rev-vdW-DF2 predicts that a single Co adatom on bare monoclinic HfO2(-111) (unreacted with the surface) (remark: the same calculation in r2SCAN+rVV10 missed its lab check; rests on an intact structure that is metastable against reacting with the surface) has an adatom adsorption energy vs. free atom, sign chosen so that positive means bound of 1.78 eV.
r2SCAN+rVV10 predicts that one Sn adatom on bare c-TaN(100) (distorted) (unreacted with the surface) (remark: this method missed its lab check; the slab's magnetism may be an artefact; a soft, vacancy-free slab, unlike the real crystal) has an adatom adsorption energy vs. free atom, sign chosen so that positive means bound of 3.55 eV.
DFT-PBEsol predicts that a single Ag adatom on bare TiN(111), ending in Ti (unreacted with the surface) (remark: the same calculation in r2SCAN+rVV10 missed its lab check; the slab's magnetism may be an artefact) has an adatom adsorption energy vs. free atom, sign chosen so that positive means bound of 3.27 eV.
DFT-PBEsol predicts that a single Sn adatom on Si(111), with one H on each top Si atom (unreacted with the surface) (remark: the same calculation in r2SCAN+rVV10 missed its lab check; the program warned about an electronic state) has an adatom adsorption energy vs. free atom, sign chosen so that positive means bound of 1.00 eV.
rev-vdW-DF2 predicts that a single Pd atom adsorbed on clean AlN(10-10) (unreacted with the surface) (remark: the same calculation in r2SCAN+rVV10 missed its lab check) has an adatom adsorption energy vs. free atom, sign chosen so that positive means bound of 2.83 eV.
DFT-PBEsol gives a single Bi adatom on 1L-MoS<sub>2</sub> (unreacted with the surface) (remark: the same calculation in r2SCAN+rVV10 missed its lab check) an adatom adsorption energy vs. free atom, sign chosen so that positive means bound of 0.33 eV.
DFT-PBEsol gives a single Ir atom adsorbed on clean MgO(100) (unreacted with the surface) (remark: the same calculation in r2SCAN+rVV10 missed its lab check) an adatom adsorption energy vs. free atom, sign chosen so that positive means bound of 2.41 eV.
r2SCAN+rVV10 predicts that a single Co adatom on a clean WC(0001) slab terminated by W (unreacted with the surface) (remark: this method missed its lab check) has an adatom adsorption energy vs. free atom, sign chosen so that positive means bound of 4.44 eV.
RPBE gives a single Cu adatom on the Ag(111) surface (unreacted with the surface) (remark: the same calculation in r2SCAN+rVV10 missed its lab check) an adatom adsorption energy vs. free atom, sign chosen so that positive means bound of 1.95 eV.
DFT-PBEsol predicts that a single Ru adatom on bare Si0.5Ge0.5(100), with buckled dimers (p(2×2)) (including any reaction with the surface) (remark: the same calculation in r2SCAN+rVV10 missed its lab check; it reacts with the surface, and a lower structure may well be missing) has an adatom adsorption energy vs. free atom, sign chosen so that positive means bound of 5.97 eV.
r2SCAN+rVV10 gives a single W adatom on the Pt(111) surface (unreacted with the surface) (remark: this method missed its lab check; the program warned about an electronic state) an adatom adsorption energy vs. free atom, sign chosen so that positive means bound of 6.37 eV.
RPBE predicts that a single Ir adatom on the Al(111) surface (including any reaction with the surface) (remark: the same calculation in r2SCAN+rVV10 missed its lab check; it reacts with the surface, and a lower structure may well be missing) has an adatom adsorption energy vs. free atom, sign chosen so that positive means bound of 6.23 eV.
rev-vdW-DF2 predicts that a single Ag adatom on 4H-SiC(0001), with one H on each top Si atom (unreacted with the surface) (remark: the same calculation in r2SCAN+rVV10 missed its lab check) has an adatom adsorption energy vs. free atom, sign chosen so that positive means bound of 0.25 eV.
r2SCAN+rVV10 predicts that a single silver atom supported on bare α-Al<sub>2</sub>O<sub>3</sub>(0001) (unreacted with the surface) (remark: this method missed its lab check) has an adatom adsorption energy vs. free atom, sign chosen so that positive means bound of 0.89 eV.
rev-vdW-DF2 gives an isolated Rh adatom on graphene (unreacted with the surface) (remark: the same calculation in r2SCAN+rVV10 missed its lab check) an adatom adsorption energy vs. free atom, sign chosen so that positive means bound of 1.89 eV.
DFT-PBEsol gives a single Ta adatom on bare GaN(10-10) (unreacted with the surface) (remark: the same calculation in r2SCAN+rVV10 missed its lab check) an adatom adsorption energy vs. free atom, sign chosen so that positive means bound of 6.54 eV.
r2SCAN+rVV10 gives a single Co adatom on Mo(110) (unreacted with the surface) (remark: this method missed its lab check) an adatom adsorption energy vs. free atom, sign chosen so that positive means bound of 4.23 eV.
DFT-PBEsol gives an adsorbed Cu monomer on ML 1T-HfS<sub>2</sub> (unreacted with the surface) (remark: the same calculation in r2SCAN+rVV10 missed its lab check) an adatom adsorption energy vs. free atom, sign chosen so that positive means bound of 3.28 eV.
rev-vdW-DF2 gives a single W atom adsorbed on the pristine β-Si<sub>3</sub>N<sub>4</sub>(0001) surface (unreacted with the surface) (remark: the same calculation in r2SCAN+rVV10 missed its lab check; the surface is metastable, as it has a lower form) an adatom adsorption energy vs. free atom, sign chosen so that positive means bound of 7.06 eV.
RPBE predicts that a single Ru adatom on Ru(0001), with a full layer of H in fcc hollows (including any reaction with the surface) (remark: the same calculation in r2SCAN+rVV10 missed its lab check; it reacts with the surface, and a lower structure may well be missing) has an adatom adsorption energy vs. free atom, sign chosen so that positive means bound of 3.35 eV.
RPBE predicts that a single Co atom adsorbed on clean NiAl(110) (unreacted with the surface) (remark: the same calculation in r2SCAN+rVV10 missed its lab check) has an adatom adsorption energy vs. free atom, sign chosen so that positive means bound of 2.95 eV.
DFT-PBEsol gives a single Ta adatom on bare β-Mo2N(001) (unreacted with the surface) (remark: the same calculation in r2SCAN+rVV10 missed its lab check) an adatom adsorption energy vs. free atom, sign chosen so that positive means bound of 7.07 eV.
rev-vdW-DF2 gives a single Re adatom on 1L-WSe<sub>2</sub> (unreacted with the surface) (remark: the same calculation in r2SCAN+rVV10 missed its lab check; rests on an intact structure that is metastable against reacting with the surface) an adatom adsorption energy vs. free atom, sign chosen so that positive means bound of 0.94 eV.
r2SCAN+rVV10 gives a single Co adatom on α-cristobalite SiO2(101) with 4.9 Si-CH3 per nm² (unreacted with the surface) (remark: this method missed its lab check; rests on an intact structure that is metastable against reacting with the surface) an adatom adsorption energy vs. free atom, sign chosen so that positive means bound of 0.54 eV.